Simulation summary

rutile TiO2 (space group P4_2/mnm, tetragonal), F dopant on an O site, charge 0, spin 1/2, about Cs symmetry, nucleus: Ti with 6 O at 1.91 to 2.03 Å, 3.54 Å from the atom with the most spin by HSE06 (remark: not checked against measurements) → quadrupole coupling constant eQV_zz/h for titanium-47 -15.9 MHz, EFG asymmetry parameter η 0.39
4H-SiC (space group P6_3mc, hexagonal), Ti dopant on a Si site neighboring a C-site vacancy, 4H polytype, charge +1, spin 1/2, on the hexagonal site of C and the quasi-cubic site of Si, about Cs symmetry, nucleus: Ti with 3 C at 2.00 to 2.13 Å, part of the defect and with the most spin by DD-PBE0 on HSE06 geometries (remark: not checked against measurements) → quadrupole coupling constant eQV_zz/h for titanium-47 13.0 MHz